Within r2SCAN+rVV10, the band of the bend of CH bonded to two C and Hf (mixed with the C-C stretch of CH bonded to two C and Hf; the 3rd highest in wavenumber of 5 such; 2 modes per cell) at the reacting site after the step O-H* + Hf(MeCp)2Me(OMe) → O-Hf(MeCp)2(OMe)* + CH4 on (101) surface of α-cristobalite SiO₂ with 4.9 Q³ silanols/nm² (1.6 nm² cell) (remark: such values missed their lab check in r2SCAN+rVV10; the product may have lower forms) is found to have an intensity-weighted band center in the harmonic approximation of 954 cm⁻¹.
One impact of a neutral 25 eV F atom on fluorinated monoclinic HfO₂(1̄11) surface with 18.3 F atoms per nm² (incident along the normal, on a line that passes 1.14 Å from F 1.0 Å above the top and 1.30 Å from Hf 0.5 Å below the top, slab at 0 K, at the moment of the greatest force on the projectile) was studied in r2SCAN+rVV10 on r2SCAN geometries (remark: not checked against measurements; one trajectory, not a mean), where its potential energy relative to the slab at rest and the projectile at infinity equals 11.36 eV.
Ce-doped polar orthorhombic Hf₀.₅Zr₀.₅O₂ (Pca2₁) with Ce on 9.38% of cation sites (stress-free, one quasi-random Zr15Hf14Ce3O64 cell, uniform polarization reversal with the polar and spacer layers swapping roles) was studied in DFT-PBEsol (remark: not checked against measurements; another path to the same state is lower), where its polarisation switching barrier equals 84.7 meV per formula unit.
Within LAK on r2SCAN geometries, an O atom (bonded to 1 Ga and 2 Zn; 3.39 Å from the defect) at an O vacancy holding two H (charge +2; as one H on metal and a hydroxyl; the missing O was bonded to 1 Ga and 3 Zn; nearest metals Zn at 1.8 Å, Zn at 1.9 Å, Zn at 2.7 Å, Ga at 3.1 Å and In at 3.4 Å) in InGaZnO₄ in the amorphous state (remark: such values missed their lab check; a learned potential made the glass) is found to have a nuclear quadrupole coupling constant C_Q of ¹⁷O of 3.42 MHz.
Within r2SCAN + Boltzmann transport with a constant mean free path, Rh₂B (Pnma, #62) (r2SCAN structure, axes b < a < c) (remark: this method missed its lab check; a component's sign depends on the scattering that is assumed; the bands' parts of the mean Hall coefficient nearly cancel, so unequal scattering could change even its sign) is found to have an ordinary R_H at 295 K (H ∥ a, low-field limit, negative if electron-like) of 0.371 ×10⁻¹⁰ m³/C, an ordinary R_H (B ∥ b, B → 0, 295 K) of -2.50 ×10⁻¹⁰ m³/C, a low-field ordinary R_H (295 K, H ∥ c) of 0.990 ×10⁻¹⁰ m³/C and a direction-averaged ordinary low-field Hall coefficient R_H at 295 K (negative for electrons) of -0.379 ×10⁻¹⁰ m³/C.
Within DFT (r2SCAN), the 11 O atoms (those within 4 Å of the defect) at an O vacancy (charge 0; the missing O was bonded to 1 In, 1 Ga and 2 Zn; nearest metals Ga at 1.5 Å, Zn at 1.5 Å, Zn at 2.3 Å, In at 2.7 Å and Ga at 3.4 Å) in amorphous 1:3:2 indium-gallium-zinc oxide (remark: not checked against measurements; a learned potential made the glass) is found to have an average initial-state O 1s BE shift vs. the same atoms in the defect-free cell of 0.02 eV.
Interstitial N in beta-Si3N4 (P63/m) (net spin 0 μB at charge -1 and 1 μB at charge -2, in a metastable form at charge -1) was studied in DFT (r2SCAN) (remark: one charge is never the lowest (negative U); from an extrapolated curve; such values missed their lab check), where its lattice relaxation energy in charge state -2, starting from the relaxed structure of charge state -1 equals 3.10 eV and its Huang–Rhys factor for lattice relaxation after the charge-state change -1 → -2, evaluated in charge state -2 equals 42.
The reaction Si-H* + RuCpEt(CO)2 → Si-RuEt(CO)2* + CpH (RuCpEt(CO)2 = dicarbonyl(cyclopentadienyl)(ethyl)ruthenium) on H-terminated Si(100)-(2×1), one H per surface dimer atom (1.18 nm² cell, gas at 10 Pa) was studied in transition-state theory on ωB97M-V//r2SCAN+rVV10 (remark: r2SCAN+rVV10 missed its lab check on sticking probabilities), where its log10 of the net rate per site in s⁻¹ at 150 °C, for this reaction in the absence of competing ones equals -19.3, its log10 of the net rate per site in s⁻¹ at 250 °C, for this reaction in the absence of competing ones equals -15.6, its log10 of the net rate per site in s⁻¹ at 350 °C, for this reaction in the absence of competing ones equals -13.2 and its log10 of the net rate per site in s⁻¹ at 450 °C, for this reaction in the absence of competing ones equals -11.4.